Task: estimate the r2SCAN+rVV10 result for the etch step (*C)3Si• + CH3F(g) → (*C)3SiF + CH3(g) (the dangling bond taking F from CH3F) on 4H-SiC(0001), with one H on each top Si atom (0.98 nm² cell) (remark: on the hexagonally stacked one of this polytype's two terraces).
Answer: length of the new Si-F bond in the product 1.61 Å